Computed values

## HfTiN2 (space group P-6m2), -1% biaxial strain in the (11-20) plane
DFT-LDA results
theoretical bandgap: 0.00 eV